Simulation summary

At the PBEsol level, Ba2NBr (space group R-3m, No. 166) shows a cell volume per atom of 28 Å³ per atom.

At the r²SCAN level, CaBa2Cl6 (space group P-62m, No. 189) (constrained to the Ba2SrCl6 lattice) shows a lowest zone-centre optic mode frequency (negative when imaginary) of 54.94 cm⁻¹, an orientationally averaged electronic relative permittivity εr,∞ of 3.106, a mean long-wavelength refractive index of 1.762 and a linear birefringence (e-ray index minus o-ray index) of -0.025.

At the PET-MAD-S 1.6 (machine-learned potential) level, Ta4WNb (space group P4/mmm) shows a G_Hill of 42.96 GPa, a Hill-averaged Young's modulus of 117.1 GPa, a stiffness matrix element C11 of 191.8 GPa, a stiffness matrix element C12 of 120.2 GPa, a stiffness matrix element C13 of 119.7 GPa and a stiffness matrix element C33 of 183.5 GPa.

According to r²SCAN, MoWV2 (space group Fm-3m, No. 225) (at a pressure of 6 GPa) (remark: without LO-TO splitting) has a highest optical phonon frequency at Γ of 305 cm⁻¹.